According to r2SCAN meta-GGA, Y4Rh3Cu (space group P4/mmm) has a plasma frequency of 4.73 eV, a rms Fermi velocity of 5.26 ×10⁵ m/s, a resistivity times mean free path of 12.7 ×10⁻¹⁶ Ω m², a lowest plasma frequency of 4.70 eV, a highest plasma frequency of 4.80 eV and a resistivity times mean free path along best axis of 12.3 ×10⁻¹⁶ Ω m².